First-principles data

Formula & Theory & Remark & Rate per path of exchange with a surface atom (25 °C) [s⁻¹] & Rate per path of exchange with a surface atom (100 °C) [s⁻¹] & Rate per path of exchange with a surface atom (250 °C) [s⁻¹] & Rate per path of exchange with a surface atom (400 °C) [s⁻¹] \\
\hline
single Ru adatom on the Mo(110) surface whose outermost layer is one-quarter Pd & transition-state theory on r2SCAN+rVV10 & not checked against measurements; the added element's arrangement is assumed; the prefactor is assumed, and may be tenfold off & 0.00046 & 0.63 & 2400 & 230000 \\
single copper adatom on a pseudomorphic zinc monolayer on copper (100) & transition-state theory on r2SCAN+rVV10 & not checked against measurements; the added element's arrangement is assumed; the prefactor is assumed, and may be tenfold off & 2.1e+09 & 9.1e+09 & 5e+10 & 1.3e+11 \\